Computed values

formula & space group & system & functional & remark & formation enthalpy [eV per atom] & lab value \\
\hline
CaOCl & C2/m, monoclinic & atomically thin sheet, 1L & r2SCAN+D3(BJ)-ATM & - & -2.46 & - \\
ScZr$_{4}$Co$_{5}$ & P4/mmm, tetragonal & - & r²SCAN & - & -0.35 & - \\
MgGaAlSe$_{2}$Te$_{2}$ & P1, triclinic & - & r2SCAN+D3(BJ)+SOC & doubtful: it includes the strain energy of another functional's geometry & -0.82 & - \\
Y$_{3}$LuSc$_{4}$In$_{2}$N$_{10}$ & C2, monoclinic & - & MACE-MPA-0 (machine-learned potential) & - & -1.42 & - \\
TlCNS & Pbcm, orthorhombic & - & PET-MAD-S 1.6 (machine-learned potential) & - & -0.06 & formation enthalpy = 28 kJ/mol (298 K) \\
Y3Pd2Zn & P-3m1 & - & AM05 & doubtful: it includes the strain energy of another functional's geometry & -0.66 & - \\
Zr$_{3}$TiCu$_{2}$Au$_{6}$ & I4mm, tetragonal & - & r²SCAN & - & -0.49 & - \\
LaGa4Al & Cmcm & - & LDA & doubtful: it includes the strain energy of another functional's geometry & -0.34 & - \\
Hf$_{4}$Ir$_{4}$Co$_{4}$ZnIn$_{3}$ & P$\bar{4}$3m, cubic & - & PET-OMat-S (machine-learned potential) & - & -0.49 & - \\
YPdBi$_{2}$ & P4/nmm, tetragonal & - & r²SCAN & - & -0.69 & - \\
Ti$_{6}$CuGa$_{2}$ & P$\bar{6}$2m, hexagonal & - & r²SCAN & - & -0.30 & - \\
Au$_{3}$AgCu$_{2}$ & P4/mmm, tetragonal & - & GGA-PBEsol & - & -0.06 & - \\